Relaxed structures from a DFT study of the gas-phase protolysis Ga(CH3)3 + (CH3)2NNH2 → Ga(CH3N(CH3)NH)(CH3)2 + CH4

They can include metastable forms and fragments. Learned potentials proposed many of the starting structures.

A free molecule (4 C, 1 Ga, 13 H and 2 N atoms, singlet), relaxed in ωB97X-D3(BJ):
20
pbc="F F F"
Ga -1.454 -0.106 0.143
C -2.711 -0.667 1.545
H -3.399 0.154 1.805
H -3.332 -1.509 1.197
H -2.192 -0.982 2.463
C -1.876 0.534 -1.659
H -2.439 -0.226 -2.225
H -2.503 1.439 -1.619
H -0.952 0.768 -2.206
C 2.117 1.277 0.227
H 1.447 2.135 0.383
H 2.897 1.562 -0.497
H 2.609 1.037 1.196
N 1.349 0.157 -0.293
C 2.197 -0.989 -0.579
H 1.585 -1.793 -1.011
H 2.974 -0.705 -1.306
H 2.696 -1.381 0.334
N 0.318 -0.198 0.599
H 0.668 -0.508 1.504

The reactants' complex (5 C, 1 Ga, 17 H and 2 N atoms, singlet), relaxed in ωB97X-D3(BJ):
25
pbc="F F F"
Ga 0.301 0.007 -1.056
C 0.535 -1.911 -1.517
H 1.173 -2.429 -0.782
H 1.032 -2.003 -2.498
H -0.421 -2.456 -1.588
C -1.323 0.939 -1.743
H -2.263 0.459 -1.419
H -1.368 2.002 -1.455
H -1.322 0.904 -2.845
C 1.964 1.109 -0.914
H 2.237 1.454 -1.926
H 1.847 2.02 -0.302
H 2.836 0.549 -0.535
C -0.694 1.18 1.528
H -0.902 1.158 2.614
H -1.615 1.431 0.986
H 0.06 1.95 1.314
N -0.196 -0.124 1.071
C -1.201 -1.175 1.273
H -2.094 -0.934 0.681
H -0.782 -2.129 0.935
H -1.479 -1.252 2.34
N 0.999 -0.51 1.749
H 0.917 -0.273 2.737
H 1.76 0.034 1.354
